Calculated properties

compound  symmetry  system  functional  remark  net spin moment of the cell [μB]  largest spin moment on one atom [μB]
YCo3O6  C2/m  Cd substituting for Co (site 1 of 2), 1 in 9  r2SCAN  doubtful  1  0.114
Na₃AsSe₃  R3c  Sn_As defect, 1 out of 4  mBJ  -  1  0.319
Rb2AgCrCl6  R-3  S substituting for Cl, 1 in 18  r²SCAN+rVV10  doubtful  8  2.857
triclinic CaSi₂O₅  -  In_Si defect (site 5 of 5), 1 out of 8  r2SCAN  -  1  0.523